Simulation summary

NiAgRh5 (R3m), on the lattice of NiAgCu5
functional: DFT-r2SCAN
density of states within about 0.2 eV of the Fermi level: 1.070 states/eV per atom

monoclinic Au2 Pd6 V1 (C2/m)
functional: DFT-HSE06
remark: doubtful: the run may have ended in a false, metastable or unconverged electronic or spin state
density of states within about 0.2 eV of the Fermi level: 0.330 states/eV per atom
spin polarisation near the Fermi level: 2.11 %
largest spin moment on one atom: 1.950 μB

tetragonal Ge1 Si1 (I-4m2)
functional: DFT (LDA)
density of states within about 0.2 eV of the Fermi level: 0.350 states/eV per atom
mean Fermi velocity: 13.25 10⁵ m/s

rhombohedral Cu3 In2 (R-3m)
functional: HSE12s
density of states within about 0.2 eV of the Fermi level: 0.317 states/eV per atom

trigonal Mo1 S2 Se2 Ti1 (P3m1), uniaxial strain ∥ [11-20]: +1.5%
functional: HSE06+D3(BJ)
density of states within about 0.2 eV of the Fermi level: 0.127 states/eV per atom
energy relative to the unstrained cell: 2.177 meV/atom
uniaxial stress, positive in tension: 2.501 GPa

monoclinic Mn1 Nb1 Se3 (P2_1/m)
functional: rVV10
density of states within about 0.2 eV of the Fermi level: 0.515 states/eV per atom
largest spin moment on one atom: 3.189 μB

tetragonal Ba1 Mn1 Ni1 P2 (I-4m2)
functional: DFT-HSE06
density of states within about 0.2 eV of the Fermi level: 0.247 states/eV per atom

CrCo5 (Cmmm)
functional: DFT-r2SCAN
density of states within about 0.2 eV of the Fermi level: 0.909 states/eV per atom
spin polarisation near the Fermi level: -20.82 %
largest spin moment on one atom: 1.727 μB

tetragonal Mo1 Pd1 Ta1 Ti1 (P4mm), shear strain of +3% between the [100] and [001] directions
functional: BEEF-vdW
density of states within about 0.2 eV of the Fermi level: 0.820 states/eV per atom
mean Fermi velocity: 3.348 10⁵ m/s
energy relative to the unstrained cell: 2.755 meV/atom
shear stress: 1.765 GPa

hexagonal Al1 Mg2 Pd1 (P6_3/mmc)
functional: HISS
density of states within about 0.2 eV of the Fermi level: 0.243 states/eV per atom
shear modulus (Hill average): 43.89 GPa
Young's modulus (Hill average): 111.3 GPa
elastic constant C11: 149.7 GPa
elastic constant C12: 80.83 GPa
elastic constant C13: 40.24 GPa

1T-vanadium(IV) telluride (P-3m1), -3% isotropic strain within the (0001) plane
functional: LDA+SOC
density of states within about 0.2 eV of the Fermi level: 0.900 states/eV per atom
largest spin moment on one atom: 0.342 μB
largest orbital moment on one atom, in size: 0.001 μB

tetragonal Ga5 Mn4 Ni1 (P4/mmm)
functional: DFT-r2SCAN
density of states within about 0.2 eV of the Fermi level: 0.475 states/eV per atom
spin polarisation near the Fermi level: -2.15 %
largest spin moment on one atom: 3.089 μB

LaNiO2 (P4/mmm), +1.6% uniaxial strain along [001]
functional: DFT-PBEsol
density of states within about 0.2 eV of the Fermi level: 0.317 states/eV per atom
mean Fermi velocity: 4.889 10⁵ m/s
spin polarisation near the Fermi level: -9.85 %
largest spin moment on one atom: 0.135 μB

BaMnAs (P4/nmm)
functional: r2SCAN+D3(BJ)
density of states within about 0.2 eV of the Fermi level: 0.657 states/eV per atom
spin polarisation near the Fermi level: -0.51 %
largest spin moment on one atom: 3.114 μB

molybdenum(IV) telluride, atomically thin sheet
functional: DFT-PBEsol
density of states within about 0.2 eV of the Fermi level: 0.260 states/eV per atom

trigonal C3 Nb1 Ti5 (P31m)
functional: DFT-PBEsol
density of states within about 0.2 eV of the Fermi level: 0.867 states/eV per atom
elastic constant C11: 355.5 GPa
elastic constant C12: 61.88 GPa
elastic constant C13: 63.38 GPa
elastic constant C33: 288.7 GPa
elastic constant C44: 9.39 GPa

La2Ni4Sb2CN (C2/m), +1.5% uniaxial strain along [010]
functional: DFT-PBEsol
density of states within about 0.2 eV of the Fermi level: 0.749 states/eV per atom
energy relative to the unstrained cell: 1.238 meV/atom
uniaxial stress, positive in tension: 1.631 GPa

orthorhombic Ga1 Ti2 (Cmcm), shear strain of +4.5% between the [001] and [100] directions
functional: optB86b-vdW
remark: doubtful: the average over energy may be far from the value at the Fermi level itself, and can even change the other way
density of states within about 0.2 eV of the Fermi level: 1.048 states/eV per atom

orthorhombic Pd3 Rh1 (Pmmn), at the lattice parameters of RhNi3
functional: DFT (LDA)
density of states within about 0.2 eV of the Fermi level: 1.689 states/eV per atom

1T-niobium(IV) sulfide (P-3m1), uniaxial strain ∥ [0001]: -1%
functional: DFT (LDA)
density of states within about 0.2 eV of the Fermi level: 0.617 states/eV per atom
mean Fermi velocity: 4.400 10⁵ m/s

trigonal Ag2 Al4 Cu1 Ir1 (P3m1), +1.5% isotropic strain within the (0001) plane
functional: DFT-PBEsol
density of states within about 0.2 eV of the Fermi level: 0.236 states/eV per atom
energy relative to the unstrained cell: 5.230 meV/atom
mean in-plane stress, positive in tension: 3.866 GPa

1T-moly disulfide (P-3m1), under 2 GPa
functional: r2SCAN+D3(BJ)
density of states within about 0.2 eV of the Fermi level: 0.387 states/eV per atom
mean Fermi velocity: 4.146 10⁵ m/s

monoclinic Fe4 Mn1 (C2/m), +1.2% isotropic strain within the (001) plane
functional: DFT-r2SCAN
density of states within about 0.2 eV of the Fermi level: 0.914 states/eV per atom
spin polarisation near the Fermi level: -21.22 %
largest spin moment on one atom: 3.093 μB

monoclinic Ir1 Sn1 Te4 (P2/m)
functional: r2SCAN+D3(BJ)-ATM
density of states within about 0.2 eV of the Fermi level: 0.333 states/eV per atom